DFT results

- TiNbCSn [P-6m2], lead dopant on a tin site (next to 6 Nb and 6 Sn), substituted fraction x = 1/8: TPSS (remark: doubtful: it includes the strain energy of another functional's geometry) substitution energy 0.88 eV
- ScPt2Zn [I4/mmm], neutral Zn-on-Sc antisite, 32-atom cell: r2SCAN+SOC density of states within about 0.4 eV of the Fermi level 0.291 states/eV per atom
- VIr6Rh [P4/mmm], neutral iridium antisite on the vanadium site, simulation box of 32 atoms: HISS density of states within about 0.4 eV of the Fermi level 0.664 states/eV per atom
- Ru6Pt (0001) [R-3m], 15.4 Å thick film: r2SCAN+SOC density of states within about 0.2 eV of the Fermi level 1.077 states/eV per atom
- CsHgAlF6 [P312], neutral native fluorine interstitial, 27-atom cell, μ_i = μ_i(pure element): DFT-r2SCAN defect formation energy 0.23 eV
- RuGeSi (100) [P4/nmm], 10.2 Å thick film: BLYP density of states within about 0.2 eV of the Fermi level 0.482 states/eV per atom
- L12 MnPt3, arsenic dopant on a manganese site, substituted fraction x = 1/8: TM (remark: doubtful: it includes the strain energy of another functional's geometry) substitution energy 1.22 eV
- BaSrSi (110) [F-43m], 5.5 Å thick film: N12-SX calculated smallest direct gap 0.789 eV